Calculated properties

With r²SCAN, we obtain for monoclinic Ag4 Ba3 Ca2 [C2/m, No. 12] a magnetisation μ_0M of 0.021 T and an electron spin polarisation at ε_F of 13 %.